{"formula": "AlPS4", "case": "sheet, on the lattice of CrPS4", "xc": "PBEsol", "ionization energy [eV]": 6.17}